First-principles data

## monoclinic HfO2 (space group P21/c), W-La pair (W_{Hf}–La_{Hf}), charge -2, spin 3/2, about C1 symmetry, nucleus: O with 3 Hf at 2.03 to 2.13 Å, 2.86 Å from the atom with the most spin
DD-PBE0 on HSE06 geometries results
isotropic ¹⁷O hyperfine coupling a: -7.50 MHz
axial ¹⁷O hyperfine coupling b (A∥ = a + 2b): -1.35 MHz
quadrupole coupling eQVzz/h of ¹⁷O: 2.39 MHz
net spin on the atom (in its Voronoi cell): 0.039 electrons

## alpha-Al2O3, Si-Mg pair (Si_{Al}–Mg_{Al}), charge +1, spin 1/2, about C1 symmetry, nucleus: O with 3 Al at 1.85 to 1.92 Å and 1 Mg at 2.09 Å, 2.68 Å from the atom with the most spin
PBEsol on HSE06 geometries results
isotropic ¹⁷O hyperfine coupling a: -1.44 MHz
axial ¹⁷O hyperfine coupling b (A∥ = a + 2b): -6.19 MHz
quadrupole coupling eQVzz/h of ¹⁷O: 2.90 MHz
net spin on the atom (in its Voronoi cell): 0.037 electrons